DFT results

formula  symmetry  system  method  remark  result  measured
Al5 As2 Sb3  R3m, #160  on the lattice of Ga5As2Sb3  LDA  -  computed minimum direct energy gap 0.568 eV  -
B2 CdO  -  -  HSE06  -  computed E_gap 0.00 eV  CdO (Fm-3m): optical gap 2.5 eV
K3 Nb1 O9 Ta2  P-3m1, #164  -  PBEsol  -  computed E_gap 1.90 eV  -
L12 PdCu3  -  at 3 GPa  PET-OMAD-S (machine-learned potential)  without LO-TO splitting  highest Γ-point phonon frequency 254 cm^-1  -
Cs2Co4Se3S  Amm2  -  r2SCAN  doubtful  volume 22.8 Å³ per atom  -
Te1 Zn1  P6_422, #181  -2.4% biaxial strain in the (11-20) plane  WC  -  energy difference ΔE with respect to the unstrained lattice 10.61 meV/atom; average of the two in-plane principal stresses (tension taken as positive) -2.863 GPa  -
Bi1 Ca2 Mg1 Sb1  Cmc2_1, #36  -  PET-OMAD-S+D3(BJ) (machine-learned potential)  -  bulk modulus B_0 39 GPa  -
KRbGa2Te4  I422  -  LDA  -  electron effective mass m* 0.24 m0  -
Ba1 Fe1 Ru1 Se6  P312, #149  -  PBEsol  without LO-TO splitting  highest Γ-point phonon frequency 278 cm^-1  -
monoclinic Cu2SiS3  -  -  HSE06  -  volume 17.8 Å³ per atom  -
Ge3 S3 Se2 Sn2  Cm, #8  -  LDA  doubtful: it includes the strain energy of another functional's geometry  heat of formation -0.35 eV atom⁻¹  -
Hg1 Mg1 S2  P3m1, #156  +1.5% uniaxial strain along [1-100]  PET-OMAD-S (machine-learned potential)  -  lowest zone-center optical phonon frequency (negative if imaginary) 20.96 cm^-1  -